B3LYP-D4/C-PCM with no outer waters gives the uncharged aqueous species [Cd(C₆H₆O₇)(H₂O)₃] (distorted octahedral, singlet, ligand bound by 1 alcohol OH and 2 carboxyl O, protonated at carboxyl O and coordinated alcohol O; ligand, in any protonation state: citrate) a shortest Cd–O(carboxyl) bond length of 2.254 Å, a d_max(Cd–O_carboxyl) of 2.301 Å, a bond length from Cd to the ligand's alcohol OH of 2.372 Å, a shortest Cd–O(water) distance of 2.323 Å and a longest Cd–O(H2O) bond of 2.337 Å.